Simulation summary

According to r2SCAN+rVV10, SnBiS (C2/m) has a volume of 30.2 Å^3/atom.

At the SevenNet-0 (machine-learned potential) level, trigonal Ni₃CuAl₆ (P3m1) shows a volume of 14.1 Å^3/atom.

According to vdW-DF-cx, C4H10N2S4 (P21/c) (at 8 GPa) (remark: doubtful: the k-mesh, or the interpolation on it, may be too coarse) has a volume of 8.5 Å^3/atom.

According to PET-OMAD-S (machine-learned potential), BaRhIrSn2 (I-4m2) has a volume of 23.3 Å^3/atom.

According to PBEsol, rhombohedral Cu₃Ag₃In₂ (R3̄m) (+3% biaxial strain in the (10-10) plane) has a volume of 16.1 Å^3/atom.

At the SevenNet-l3i5 (machine-learned potential) level, tetragonal USnO₄ (I4₁/amd) shows a volume of 15.4 Å^3/atom.

According to MACE-MPA-0 (machine-learned potential), tetragonal Co₃Ga₂ (P4/mmm) has a volume of 11.8 Å^3/atom.

At the r2SCAN+rVV10 level, trigonal GeIn₄STe₆ (P3̄m1) shows a volume of 29.5 Å^3/atom.

At the r2SCAN level, tetragonal Ni₂Al₃ (I4/mmm) shows a volume of 12.4 Å^3/atom.

According to PBEsol, orthorhombic Y₄SbTe₃ (Cmmm) has a volume of 28.3 Å^3/atom.

According to r2SCAN, monoclinic Cd₄SSe₂Te (P2/m) has a volume of 23.6 Å^3/atom.

At the rev-vdW-DF2 level, rhombohedral GeSb₆S₁₀ (R3̄m) (+3% biaxial strain in the (0001) plane) shows a volume of 24.4 Å^3/atom.